Simulation summary

Task: estimate the r²SCAN molecular dynamics result for one impact of a neutral 15 eV Ar atom on fluorinated monoclinic HfO2(-111), with 18.3 F per nm² (incident along the normal, aimed at a point 0.1 Å from the middle of the widest gap between the top atoms, on a line that passes 1.73 Å from F 1.0 Å above the top and 1.85 Å from F 0.3 Å above the top, slab at 0 K) (remark: not checked against measurements; one trajectory, not a mean).
Answer: angle of emergence of the backscattered Ar from the normal 17 degrees and angular deflection of the scattered argon from its initial direction 163 degrees

Task: estimate the r²SCAN molecular dynamics result for one impact of a neutral 15 eV Ar atom on rearranged form of amorphous SiO2 with F (incident along the normal, aimed at a point 0.1 Å from the highest Si atom, on a line that passes 0.89 Å from F 0.8 Å above the top and 0.10 Å from Si 0.4 Å below the top, slab at 0 K) (remark: not checked against measurements; one trajectory, not a mean; a learned potential made the glass).
Answer: angle of emergence of the backscattered Ar from the normal 54 degrees and angular deflection of the scattered argon from its initial direction 126 degrees